DFT results

1. Ir2Al3 in Immm: r2SCAN crystallographic density Dx 11.19 g cm⁻³, formation energy with respect to competing phases 51 meV/atom, E_coh per atom 5.90 eV per atom, density of states at the Fermi level 0.23 per eV per atom
2. rhombohedral Hf5CN4 in R-3m: HSE06 calculated band gap 0.00 eV
3. orthorhombic TmRuZn intermetallic in Pnma: r2SCAN crystallographic density Dx 10.41 g cm⁻³, formation energy with respect to competing phases 72 meV/atom, density of states at the Fermi level 0.49 per eV per atom
4. cubic ZrNiBi intermetallic in F-43m: RPA on RPBE's orbitals, for r2SCAN+rVV10's lowest face surface energy γ (RPA) 1.03 J/m²
5. monoclinic lithium iron gallium oxide Li2FeGaO4 in Pc: r2SCAN maximum magnetic moment on an individual atom 3.60 μB, saturation magnetisation μ_0M_s 0.00 T, energy change from FM to the most stable non-FM ordering -204 meV per magnetic atom
6. ZnTiNb2O8 in C2/c, (010) surface, slab: large: the study of adsorption in HSE06+D4 (starting from r2SCAN's structures) E_ads of OH (HSE06+D4) 1.88 eV
7. monoclinic titanium vanadium oxide Ti3V2O9 in C2/c: HSE06 magnetization M 0.00 μB per atom
8. hexagonal cesium potassium aluminum antimonide Cs6K3AlSb4 in P6_3/mmc, (0001) slab: r2SCAN+rVV10 (remark: may be polar) E_surf 0.38 J/m²
9. tetragonal Bi2OS2 in P4/nmm, (001) slab: r2SCAN+rVV10 CBM depth below vacuum (semi-local functional) 4.43 eV, E_vac − E_VBM (semilocal DFT) 5.53 eV
10. rhombohedral palladium aluminum oxide PdAl31O48 in R3: r2SCAN bulk modulus K 254 GPa
11. tetragonal Rh5Pt2 intermetallic in I4/mmm: r2SCAN bulk modulus K 280 GPa
12. monoclinic chromium vanadium selenide CrVSe3 in P2_1/m, neutral selenium vacancy: r2SCAN+rVV10 vacancy-induced change in total magnetic moment 2 μB
13. rhombohedral lead bismuth selenide PbBi2Se4 in R-3m: r2SCAN+rVV10 exfoliation energy (E_exf) 18.6 meV/Å^2, non-dispersion part of the exfoliation energy 3.96 meV/Å^2
14. tetragonal thorium nickel silicide ThNiSi in I4_1md: r2SCAN bulk modulus K 129 GPa
15. PtS2 in P-3m1, interstitial Ni: r2SCAN+rVV10, against HSE06's band edges (remark: relaxed again to a c axis 8% longer than its try's) donor ionization energy ΔED from the conduction band edge 0.58 eV, deepest defect level measured from the nearest band edge 0.58 eV
16. Hf2Bi in C2/m: r2SCAN+rVV10 bulk modulus K 107 GPa
17. monoclinic potassium molybdenum fluoride K2MoF5 in C2/c: r2SCAN+U crystallographic density Dx 3.18 g cm⁻³, formation energy with respect to competing phases -2 meV/atom
18. orthorhombic titanium molybdenum carbide Ti3MoC3 in Cmcm, boron interstitial: r2SCAN binding energy of a single interstitial B atom 0.67 eV, V(host + one B atom) − V(host) 5.8 Å³, net spin moment change of the simulation cell after inserting one boron atom 0.00 μB
19. hexagonal pentaniobium trisilicide in P6_3/mcm, reaction: uptake_O2: the RPA on a reaction (on r2SCAN's orbitals, with some energies from r2SCAN) (remark: from its rivals) −ΔE_RPA for O2 uptake 7.83 eV per molecule
20. tetragonal sodium yttrium telluride NaYTe4 in P4/nbm: HSE06 calculated band gap 0.59 eV
21. tetragonal AgAl3P2Te2 in P-4m2: HSE06 calculated Eg (direct) 1.47 eV, calculated band-gap energy (incl. SOC) 1.21 eV
22. rhombohedral cerium oxide Ce7O12 in R-3: r2SCAN crystallographic density Dx 6.57 g cm⁻³, formation energy with respect to competing phases -22 meV/atom, E_coh per atom 7.01 eV per atom, density of states at the Fermi level 1.57 per eV per atom
23. orthorhombic vanadium sesquioxide in Ibca, (111) slab, on: cation: r2SCAN+U (remark: with the H2O split) E_ads(H2O) on a metal or metalloid ion -1.34 eV, relative energy of adsorption ΔEad(H2O) − ΔEad(NH3) at a surface metal or metalloid ion -0.23 eV
24. orthorhombic CdSiN2 in Pna2_1, start: r²SCAN: G₀W₀@r2SCAN G0W0-corrected r2SCAN minimum direct band gap 3.58 eV, offset of the smallest direct gap above the band gap in G0W0 starting from r2SCAN 0.56 eV
25. monoclinic Be2Ge2AsP3 in C2: r2SCAN rigidity modulus 68 GPa, Young's modulus E 161 GPa
26. tetragonal Fe4CoAl5 intermetallic in P4/mmm: r2SCAN rigidity modulus 98 GPa, Young's modulus E 239 GPa
27. triclinic hafnium titanium oxide Hf7TiO16 in P-1: derived from HSE06, and from the study of self-trapping (r2SCAN, with the carrier's self-interaction removed), with any spin-orbit correction calculated band gap (including any spin-orbit correction) minus the self-trapped hole level depth 3.32 eV
28. tetragonal cadmium beryllium telluride Cd3BeTe4 in I-42m: r2SCAN magnetization M 0.00 μB per atom
29. 312 MAX phase Ti3GeC2, (10-10) slab: r2SCAN adsorption energy E_ads of H at the r2SCAN level -0.03 eV
30. Bi2SnTe4 in R-3m: r2SCAN+rVV10 E_form -0.28 eV per atom [experiment: formation enthalpy = -170.5 kJ/mol (298 K, EMF)]
31. In2GeTe in I-42d: G₀W₀@r2SCAN bandgap calculated with G0W0 0.44 eV
32. rhombohedral MgAg12Zn6 intermetallic in R-3: r2SCAN crystallographic density Dx 9.19 g cm⁻³, formation energy with respect to competing phases 20 meV/atom, E_coh per atom 2.41 eV per atom, density of states at the Fermi level 0.26 per eV per atom